Q: What does transition-state theory on HSE06-D3(BJ)//r2SCAN+rVV10 give for the reaction Ge2H6(g) → GeH3* + GeH3* (dissociative adsorption) at neighbouring atoms of two dimers in one row (bare Si and bare Si) on otherwise H-covered Si(001)-2×1 (2.36 nm² cell) (remark: r2SCAN+rVV10 missed its lab check on barriers; a lower path may exist)?
A: The log10 of the rate of crossing the barrier in s⁻¹ (from the gas at 1 Torr, per free site, 400 °C) is 1.6, the log10 of the rate of crossing the barrier in s⁻¹ (from the gas at 1 Torr, per free site, 600 °C) is 1.6, the log10 of the rate of crossing the barrier in s⁻¹ (from the gas at 1 Torr, per free site, 800 °C) is 1.7, the log10 of the rate of crossing the barrier in s⁻¹ (from the gas at 1 Torr, per free site, 1000 °C) is 1.7, the log10 of the rate constant of crossing the barrier in s⁻¹ (from the adsorbed state, 400 °C) is 7.8 and the log10 of the rate constant of crossing the barrier in s⁻¹ (from the adsorbed state, 600 °C) is 8.7.

Task: estimate the r2SCAN+rVV10//rev-vdW-DF2 result for CHCH2OH adsorbed on Ru(0001) (remark: the same calculation in rev-vdW-DF2 missed its lab check).
Answer: formation energy (against CH4(g), H2O(g) and H2(g)) 1.60 eV

Task: estimate the PBEsol result for WGe2 (Pnma) (r2SCAN structure, axes b < a < c).
Answer: mean Fermi velocity 3.88 ×10⁵ m/s

Task: estimate the r2SCAN with a full core hole result for an O atom (neighbours Zn at 1.98 Å (which has 5 O), Zn at 2.06 Å (4 O), In at 2.13 Å (5 O), In at 2.17 Å (6 O)) in amorphous 5:1:3 indium-gallium-zinc oxide (melt-quench model no. 1, without defects, 1 eV smearing, energy calibration from the experimental ZnO peak position) (remark: not checked against measurements; a learned potential made the glass).
Answer: peak cross-section of the O K-edge absorption (1st of 3 peaks) 1.13 Mb, peak cross-section of the O K-edge absorption (2nd of 3 peaks) 1.00 Mb and peak cross-section of the O K-edge absorption (3rd of 3 peaks) 0.58 Mb

Task: estimate the HSE06-D3(BJ)//r2SCAN+rVV10 with a CCSD(T) cluster correction result for the etch step (*O)3SiCl + HCl(g) → (*O)2SiCl2 + *OH (HCl breaking the Si-O back bond) on hydroxylated (101) face of α-cristobalite (SiO2) bearing 4.9 Q³ silanols per nm² (simulation cell of 1.63 nm²) (remark: r2SCAN+rVV10 missed its lab check on barriers).
Answer: activation barrier (from the adsorbed state) 1.89 eV, transition-state energy (relative to the separated reactants) 1.55 eV and reverse barrier 0.53 eV

Q: What does r2SCAN+rVV10//rev-vdW-DF2 give for CCCCC(ads) → CCC(ads) + C2(ads) on IrSi(011) with Si termination, axes b < a < c (remark: not checked against measurements)?
A: The reaction energy (each species adsorbed separately) is 0.56 eV.

Task: estimate the PBEsol on r2SCAN geometries result for dissolved Na in Mo (Im-3m) (remark: the same calculation in r2SCAN missed its lab check on differences between solutes).
Answer: equilibrium activation energy of diffusion by vacancies, from its most stable site 4.00 eV

Q: What does HSE06-D3//r2SCAN+rVV10 give for C2H4 adsorbed on fluorinated rutile TiO2(110), with 5.2 terminal F and 5.2 bridging F per nm² (coverage 0.87 per nm², intact) (remark: not checked against measurements; depends on the slab's thickness; the surface is metastable, as it has a lower form)?
A: The adsorption energy (negative if bound) is -0.29 eV.

Q: What does PBEsol give for the (223) surface plane of titanium mononitride (Fm-3m, No. 225) (unreconstructed stepped surface with N-terminated (111) terraces, edge termination favoured by PBEsol at midpoint chemical potentials, minimum coordination number 3 (on N), N-deficient by 0.33 atoms per period vs. bulk and terraces) (remark: not checked against measurements)?
A: The surface energy (chemical potentials midway between the pure elements' limits) is 3.4 J/m2.

Q: What does HSE06 on r2SCAN geometries give for an O atom (neighbours Zn at 1.98 Å (which has 4 O), In at 2.05 Å (5 O), In at 2.05 Å (2 O); 3.23 Å from the defect) at an O vacancy holding one H (charge 0; as H on metal; the missing O was bonded to 2 In and 1 Ga; nearest metals Ga at 1.8 Å, In at 2.0 Å, In at 3.0 Å, Zn at 3.1 Å and In at 3.8 Å) in amorphous InGaZnO4 of low density (4.75 g/cm³) (remark: a learned potential made the glass; this form is never the stable one in HSE06)?
A: The net s spin on the atom (in its PAW sphere) is 0.007 electrons and the net p spin on the atom (in its PAW sphere) is 0.101 electrons.

Q: What does HSE06 give for monoclinic (P21/c) HfO2 with In on 6.25% of the cation sites and Nb on 6.25% of the cation sites (stress-free, one quasi-random Hf28In2Nb2O64 cell) (remark: not checked against measurements)?
A: The mean optical permittivity is 4.35.

Q: What does RPBE//r2SCAN+rVV10 give for the reaction O-H* + O-Zr(C5H5)(NMe2)2* → (O)2Zr(C5H5)(NMe2)* + HNMe2 (later ligand exchange; following O-H* + ZrCp(NMe2)3 → O-Zr(C5H5)(NMe2)2* + HNMe2; the grafted Zr is bonded to one O and two OH of the surface) on hydroxylated α-Al2O3(0001), with 15.3 bridging OH per nm² (1.37 nm² cell) (remark: r2SCAN+rVV10 missed its lab check on barriers; no saddle was found)?
A: The overall barrier (largest rise from any state to a later one, desorption included) is 0.00 eV.